{"compound": "niobium selenide (NbSe2)", "space_group": "P63/mmc, #194", "system": "neutral Nb interstitial, Nb-rich limit, 36-atom supercell", "method": "vdW-DF-C09", "remark": "doubtful: it includes the strain energy of another functional's geometry", "defect formation energy [eV]": -0.28}
{"compound": "A15 Zr3Hg", "method": "GGA-PBE", "density of states within about 0.4 eV of the Fermi level [states/eV per atom]": 0.787}